First-principles data

r2SCAN meta-GGA gives LuPt2Be (Cmcm) a colour CIELAB (L*) of 78, a colour CIELAB (a*) of 3, a colour CIELAB (b*) of 1 and a colour CIELAB (C*) of 4.
r2SCAN meta-GGA predicts that hexagonal ThCoGa (P-62m) has a colour CIELAB (L*) of 79, a colour CIELAB (a*) of 2, a colour CIELAB (b*) of -1 and a colour CIELAB (C*) of 2.
r2SCAN meta-GGA gives hexagonal Sr$_{3}$Rh$_{4}$Al$_{12}$ (P6$_{3}$/mmc) a colour CIELAB (L*) of 74, a colour CIELAB (a*) of -3, a colour CIELAB (b*) of -6 and a colour CIELAB (C*) of 6.
r2SCAN meta-GGA gives rhombohedral Mg$_{3}$IrZn$_{8}$ (R3m) a colour CIELAB (L*) of 85, a colour CIELAB (a*) of 0.00, a colour CIELAB (b*) of 2 and a colour CIELAB (C*) of 2.
r2SCAN meta-GGA predicts that orthorhombic Sr$_{3}$O$_{2}$F (Cmcm) has a colour CIELAB (L*) of 38, a colour CIELAB (a*) of 6, a colour CIELAB (b*) of 10 and a colour CIELAB (C*) of 12.
r2SCAN meta-GGA predicts that orthorhombic Sr$_{3}$Rh$_{4}$As$_{4}$ (Pmmm) has a colour CIELAB (L*) of 77, a colour CIELAB (a*) of -2, a colour CIELAB (b*) of 6 and a colour CIELAB (C*) of 6.
r2SCAN meta-GGA gives monoclinic Cu$_{8}$Zn$_{2}$Si (C2/m) a colour CIELAB (L*) of 85, a colour CIELAB (a*) of 7, a colour CIELAB (b*) of 17 and a colour CIELAB (C*) of 19.
r2SCAN meta-GGA predicts that hexagonal Ni$_{2}$NbSn (P6$_{3}$/mmc) has a colour CIELAB (L*) of 79, a colour CIELAB (a*) of 1, a colour CIELAB (b*) of 0.00 and a colour CIELAB (C*) of 2.
r2SCAN meta-GGA predicts that CaAgIn (Pnma) has a colour CIELAB (L*) of 85, a colour CIELAB (a*) of -2, a colour CIELAB (b*) of 0.00 and a colour CIELAB (C*) of 2.
r2SCAN meta-GGA predicts that Co2GaAl (Fm-3m) has a colour CIELAB (L*) of 77, a colour CIELAB (a*) of -1, a colour CIELAB (b*) of 12 and a colour CIELAB (C*) of 12.
r2SCAN meta-GGA gives PtCd2Ga (P63/mmc) a colour CIELAB (L*) of 81, a colour CIELAB (a*) of 0.00, a colour CIELAB (b*) of -1 and a colour CIELAB (C*) of 1.
r2SCAN meta-GGA predicts that tetragonal LaMg$_{5}$Ag$_{4}$ (P4/mmm) has a colour CIELAB (L*) of 89, a colour CIELAB (a*) of 0.00, a colour CIELAB (b*) of -3 and a colour CIELAB (C*) of 3.